formula & space group & case & functional & remark & result \\
\hline
orthorhombic Pb$_{3}$CdSe$_{4}$ & Amm2 & - & rev-vdW-DF2 & - & m$_{h}$* (harmonic average over directions) 0.186 m₀ \\
trigonal Ga$_{5}$Al$_{3}$Se$_{7}$S & P3m1 & - & rev-vdW-DF2 & - & m$_{h}$* (harmonic average over directions) 0.343 m₀ \\
Cd2SnGeP4 & Aem2 & - & r²SCAN & doubtful & m$_{h}$* (harmonic average over directions) 0.464 m₀ \\
monoclinic Al$_{3}$In$_{2}$As$_{2}$Sb$_{3}$ & Cm & - & optB88-vdW & - & m$_{h}$* (harmonic average over directions) 0.110 m₀ \\
rhombohedral ZnGa$_{2}$SnO$_{6}$ & R3 & - & GGA-PBEsol & - & m$_{h}$* (harmonic average over directions) 1.908 m₀; median energy of optical excitations 8.509 eV \\
HfZr2SiC4 & P3m1 & at 2.5 GPa & r²SCAN & doubtful & m$_{h}$* (harmonic average over directions) 1.158 m₀ \\
monoclinic SrPb$_{2}$SnTe$_{3}$S & Pm & +2% uniaxial strain along [100], other dimensions held & LAK & - & m$_{h}$* (harmonic average over directions) 0.162 m₀ \\
cubic SnGe$_{5}$N$_{8}$ & F-43m & - & rev-vdW-DF2 & - & m$_{h}$* (harmonic average over directions) 0.982 m₀ \\
Cs3SO4H & P-43m & on the lattice of Cs3SO4F & r²SCAN+rVV10 & - & m$_{h}$* (harmonic average over directions) 0.528 m₀ \\
tetragonal Cu$_{2}$HgSiS$_{4}$ & I-42m & at 8 GPa & OFR2 & - & m$_{h}$* (harmonic average over directions) 0.412 m₀ \\
tetragonal Mg$_{2}$CuScSe$_{4}$ & I-4 & at 6 GPa & GGA-PBEsol & doubtful & m$_{h}$* (harmonic average over directions) 1.614 m₀ \\
rhombohedral CaInBr$_{3}$ & R3m & - & TASK & doubtful & m$_{h}$* (harmonic average over directions) 3.955 m₀ \\
orthorhombic InGaSSe & Pmn2$_{1}$ & +2% biaxial strain in the (001) plane & r²SCAN & doubtful & m$_{h}$* (harmonic average over directions) 0.735 m₀ \\
cooperite (platinum(II) sulfide) & - & +1.5% biaxial strain in the (001) plane, other dimensions held & GGA-PBEsol & doubtful & m$_{h}$* (harmonic average over directions) 0.385 m₀ \\
monoclinic Zn$_{2}$Pb$_{5}$S$_{5}$Se$_{2}$ & Cm & - & r²SCAN & - & m$_{h}$* (harmonic average over directions) 0.635 m₀ \\
AgHS & Pmc21 & - & GGA-PBEsol & - & m$_{h}$* (harmonic average over directions) 0.589 m₀ \\
C9H7N5 & P-1 & at 3 GPa & r²SCAN+D3(BJ)-ATM & doubtful & m$_{h}$* (harmonic average over directions) 2.910 m₀ \\
monoclinic Mo$_{4}$Te$_{7}$Se & Cm & -2.4% biaxial strain in the (100) plane & rev-vdW-DF2 & doubtful & m$_{h}$* (harmonic average over directions) 0.868 m₀ \\
AuH4WNTe4 & I-4 & - & r²SCAN+D3(BJ) & - & m$_{h}$* (harmonic average over directions) 0.885 m₀ \\
Cu2CdSiSe4 & I-42m & - & GGA-PBEsol & - & m$_{h}$* (harmonic average over directions) 0.158 m₀; modulus of rigidity (Hill average) 25.24 GPa; Young's modulus (Voigt–Reuss–Hill average) 67.57 GPa; elastic stiffness coefficient c$_{11}$ 93.14 GPa; elastic stiffness coefficient c$_{12}$ 61.90 GPa \\
rhombohedral RbKCl$_{2}$F$_{12}$ & R-3 & +2% biaxial strain in the (11-20) plane & GGA-PBEsol & doubtful & m$_{h}$* (harmonic average over directions) 5.330 m₀ \\
orthorhombic strontium pyrotantalate & Cmc2$_{1}$ & +1.5% uniaxial strain along [010] & GGA-PBEsol & doubtful & m$_{h}$* (harmonic average over directions) 1.825 m₀ \\
trigonal AlInSi$_{2}$S$_{6}$ & P312 & - & rev-vdW-DF2 & - & m$_{h}$* (harmonic average over directions) 1.612 m₀; modulus of rigidity (Hill average) 20.85 GPa; Young's modulus (Voigt–Reuss–Hill average) 52.86 GPa; elastic stiffness coefficient c$_{11}$ 139.6 GPa; elastic stiffness coefficient c$_{12}$ 40.14 GPa \\
cubic MnZnGa$_{4}$O$_{8}$ & F-43m & +2% biaxial strain in the (111) plane, other dimensions held & r²SCAN & doubtful & m$_{h}$* (harmonic average over directions) 1.968 m₀ \\
tetragonal MgCd$_{2}$ZnS$_{4}$ & P-42m & - & GAM & - & m$_{h}$* (harmonic average over directions) 0.504 m₀; modulus of rigidity (Hill average) 22.16 GPa; Young's modulus (Voigt–Reuss–Hill average) 58.34 GPa; elastic stiffness coefficient c$_{11}$ 70.58 GPa; elastic stiffness coefficient c$_{12}$ 44.16 GPa \\
rhombohedral RbYO$_{2}$ & R-3m & +2.25% shear strain between [11-20] and [1-100] & GGA-PBEsol & doubtful & m$_{h}$* (harmonic average over directions) 1.051 m₀ \\
triclinic C$_{6}$H$_{12}$Se$_{2}$ & P-1 & - & rVV10 & doubtful & m$_{h}$* (harmonic average over directions) 3.735 m₀ \\
C26H34N4 & P-1 & at 3 GPa & r²SCAN+rVV10 & - & m$_{h}$* (harmonic average over directions) 1.242 m₀ \\
monoclinic C$_{6}$H$_{7}$NO$_{3}$ & P2$_{1}$/m & at 3 GPa & rVV10 & doubtful & m$_{h}$* (harmonic average over directions) 2.063 m₀ \\
Ba3PbW2O6F8 & P1 & on the lattice of Ba3CaW2O6F8 & DFT-LDA & - & m$_{h}$* (harmonic average over directions) 3.930 m₀ \\
triclinic C$_{16}$H$_{4}$F$_{10}$N$_{4}$ & P-1 & at 4 GPa & r²SCAN+rVV10 & doubtful & m$_{h}$* (harmonic average over directions) 2.009 m₀ \\
Zr3TiO8 & I-42m & -0.8% biaxial strain in the (001) plane & mBJ & - & m$_{h}$* (harmonic average over directions) 1.918 m₀ \\